Simulation summary

When AgI in Fm-3m is calculated with DFT (r2SCAN), the Γ-point frequency of the computational cell's topmost phonon branch is 102.5 cm-1.
When Pd4Se in P-421c, no. 114 ((001) in-plane biaxial strain of -2%) is calculated with DFT-PBEsol (remark: without LO-TO splitting), the highest-frequency Γ mode without LO–TO splitting is 239 cm-1.
We ran hybrid DFT (HSE06) on InGaPAs in R3m, no. 160 and found that its calculated direct band gap is 0.757 eV.
When Mg3Mn2HgSe6 in P3m1 is calculated with hybrid DFT (HSE06) (remark: not the ground state), the formation energy from the elements is -1.10 eV per atom.